Calculated properties

Calculations on gallium-site iron neighboring gallium-site germanium in β-gallium sesquioxide (most stable geometry for each charge state) with DD-r²SCAN (remark: its two charges lie on unlike sites or axes; not checked against measurements) yield a transition level above valence band (+1/0) of 4.18 eV, a pressure coefficient of the transition level's height above the valence band (+1/0) of 18 meV/GPa and a pressure coefficient of the transition level's depth below the conduction band (+1/0) of 27 meV/GPa.

With r²SCAN+rVV10 on r²SCAN geometries, we obtain for interstitially incorporated Ni in amorphous Si₄O₅N₂ (averaged over cells with only the lowest-energy site of each counted) (remark: not checked against measurements; a learned potential made the glass) a transition level above valence band (+2/+1) of 0.59 eV, a transition level above valence band (+1/0) of 1.78 eV and a transition level above valence band (0/-1) of 2.61 eV.

Calculations on carbon-site boron neighboring carbon-site chlorine in 4H-carborundum (P6₃mc) (most stable geometry for each charge state) with DD-r²SCAN (remark: its two charges lie on unlike sites or axes; not checked against measurements) yield a transition level above valence band (+1/0) of 2.59 eV, a pressure coefficient of the transition level's height above the valence band (+1/0) of 5 meV/GPa and a pressure coefficient of the transition level's depth below the conduction band (+1/0) of -2 meV/GPa.

With hybrid DFT (HSE06), we obtain for aluminum-site gold in GaAl₃P₄ (P4̄3m) (alloy with an ordered atomic arrangement) (remark: spin-orbit coupling matters here, and is left out; less sure for a partly filled d or f shell) a transition level above valence band (+1/0) of 0.24 eV, a transition level below conduction band (+1/0) of 2.06 eV, a transition level above valence band (0/-1) of 0.93 eV, a transition level below conduction band (0/-1) of 1.38 eV, a transition level above valence band (-1/-2) of 1.39 eV and a transition level below conduction band (-1/-2) of 0.91 eV.

With HSE06 + a hydrogenic model with r²SCAN's band mass, we obtain for sulfur-site chlorine in B1 lead monosulfide (remark: spin-orbit coupling matters here, and is left out; this method missed its lab check) a transition level above valence band (+1/0) of 0.80 eV and a transition level below conduction band (+1/0) of 0.00 eV.

With r²SCAN with HSE06 band edges, we obtain for dysprosium-site cobalt in bixbyite dysprosium sesquioxide (8a site, CN = 6 (O), d_avg = 2.28 Å) (remark: less sure for a partly filled d or f shell; the host's gap may be too narrow; this method missed its lab check) a transition level above valence band (-1/-2) of 4.96 eV and a transition level below conduction band (-1/-2) of 0.49 eV.

Calculations on oxygen-site selenium in hafnium zirconate (P2₁) (ordered alloy, Wyckoff position 2a, neighbors: 2 Zr + 1 Hf + 1 O, mean distance 2.21 Å) with r²SCAN with HSE06 band edges (remark: the host's gap may be too narrow) yield a transition level above valence band (+2/0) of 2.02 eV and a transition level below conduction band (+2/0) of 3.69 eV.

Calculations on oxygen-site boron in zircon (ZrSiO₄) with r²SCAN with HSE06 band edges (remark: the host's gap may be too narrow) yield a transition level above valence band (+3/+2) of 3.54 eV, a transition level below conduction band (+3/+2) of 2.91 eV, a transition level above valence band (+2/+1) of 3.80 eV, a transition level below conduction band (+2/+1) of 2.65 eV, a transition level above valence band (-1/-2) of 5.27 eV and a transition level below conduction band (-1/-2) of 1.18 eV.